Computed values

AlGaN2 (aluminum gallium nitride) [P3m1], -3% biaxial strain in the (11-20) plane, other dimensions held by PET-MAD-S 1.6 (machine-learned potential) (remark: without LO-TO splitting) → highest zone-center phonon 772 cm⁻¹
InBSb2 [P-4m2] by DFT-PBE (remark: without LO-TO splitting) → highest zone-center phonon 469 cm⁻¹